First-principles data

- K$_{2}$H$_{4}$O$_{2}$BrCl$_{5}$ [P1]: PBEsol mean Cl–neighbor distance (2 nearest neighbors) 2.249 Å
- CsSrBr$_{2}$Cl [Pm]: PBEsol mean Cl–neighbor distance (2 nearest neighbors) 2.805 Å, mean Br–neighbor distance (2 nearest neighbors) 2.974 Å
- Rb2AgInBr3Cl3 [Fmm2]: PBEsol mean Cl–neighbor distance (2 nearest neighbors) 2.578 Å